{"compound": "Al2GaTe3", "space_group": "C2/m", "method": "r2SCAN+SOC", "valence-band spin splitting [meV]": 0.00, "valence-band spin-splitting coefficient α [eV Å]": 0.00, "CB spin splitting [meV]": 0.00, "linear spin-splitting coefficient of the conduction band [eV Å]": 0.00}
{"compound": "InSe3Sn", "space_group": "P-31m", "method": "r2SCAN+SOC", "valence-band spin splitting [meV]": 0.00, "valence-band spin-splitting coefficient α [eV Å]": 0.00, "CB spin splitting [meV]": 0.00, "linear spin-splitting coefficient of the conduction band [eV Å]": 0.00}
{"compound": "C5H8IN3", "space_group": "P21/c", "method": "r2SCAN+SOC", "valence-band spin splitting [meV]": 0.00, "valence-band spin-splitting coefficient α [eV Å]": 0.00, "CB spin splitting [meV]": 0.00, "linear spin-splitting coefficient of the conduction band [eV Å]": 0.00}
{"compound": "CdNa2Se4Sn", "space_group": "I-4", "method": "r2SCAN+SOC", "valence-band spin splitting [meV]": 6, "valence-band spin-splitting coefficient α [eV Å]": 0.16, "CB spin splitting [meV]": 0.00}
{"compound": "Cd2K4PbSn", "space_group": "Amm2", "method": "r2SCAN+SOC", "valence-band spin splitting [meV]": 10, "valence-band spin-splitting coefficient α [eV Å]": 0.33, "CB spin splitting [meV]": 7}
{"compound": "CdGe2Na4Se6", "space_group": "C2", "method": "r2SCAN+SOC", "valence-band spin splitting [meV]": 35, "CB spin splitting [meV]": 13}
{"compound": "CsFI2Pb", "space_group": "P4/mmm", "method": "r2SCAN+SOC", "valence-band spin splitting [meV]": 0.00, "valence-band spin-splitting coefficient α [eV Å]": 0.00, "CB spin splitting [meV]": 0.00, "linear spin-splitting coefficient of the conduction band [eV Å]": 0.00}
{"compound": "monoclinic lanthanum tantalate", "space_group": "P2_1/c", "method": "r2SCAN+SOC", "valence-band spin splitting [meV]": 0.00, "valence-band spin-splitting coefficient α [eV Å]": 0.00, "CB spin splitting [meV]": 0.00, "linear spin-splitting coefficient of the conduction band [eV Å]": 0.00}